We ran HSE06 hybrid DFT on a Pt_{i} center in alpha-Si3N4 and found that its Pt–N nearest-neighbour bond length for charge +2 is 2.12 angstrom, its Pt–N nearest-neighbour bond length for charge +1 is 2.16 angstrom, its Pt–N nearest-neighbour bond length for charge 0 is 2.14 angstrom, its Pt–Si nearest-neighbour bond length for charge -2 is 2.34 angstrom and its Pt–Si nearest-neighbour bond length for charge -4 is 2.35 angstrom. When a Pt_{i} center in AlN is calculated with DD-RSH-CAM, the Pt–N nearest-neighbour bond length for charge +4 is 2.06 angstrom, the Pt–N nearest-neighbour bond length for charge +3 is 2.09 angstrom, the Pt–N nearest-neighbour bond length for charge +1 is 1.94 angstrom, the Pt–N nearest-neighbour bond length for charge 0 is 1.98 angstrom and the Pt–N nearest-neighbour bond length for charge -2 is 2.23 angstrom.